{"formula": "a-Na₂Si₂O₅", "case": "reaction Na-O + NH3 → Na-NH2 + H-O of one molecule with one Na-O bond, at one 2.2 Å bond picked for a low transition state and for a low product, with the attacked Na bonded to 3 O, and the leaving O to 1 Si and 2 Na at angles of 87° and 145° to the bond, with the molecule beside it, before it reacts", "xc": "r²SCAN+rVV10", "remark": "a learned potential made the glass; other bonds change too", "distance from the attacked Na to the leaving O [Å]": 5.27, "distance from the attacked Na to the molecule's N [Å]": 2.82, "distance from the molecule's N to the transferred H [Å]": 1.04, "distance from the leaving O to the transferred H [Å]": 1.86}